Crystal; System; Method; Remark; Core-level Hf 4f7/2 binding-energy shift (relative to the substrate's own line) [eV]
aminated monoclinic HfO2(001), with 3.8 bridging NH2 and 3.8 bridging OH per nm²; "surface Hf atom (bonded to 5 O and N, and to N of the adsorbate; 1.1 Å below the adsorbate-free surface's top heavy atom) beside the adsorbed product of the step N-H* + Hf(NMe2)4 → N-Hf(NMe2)3* + HNMe2, coverage 0.95 per nm²"; PBEsol ΔSCF on r²SCAN+rVV10 geometries; "its lab check passed, but had no case like this; the surface is metastable, as it has a lower form; the product may have lower forms; less sure for a transition metal in a compound"; -0.24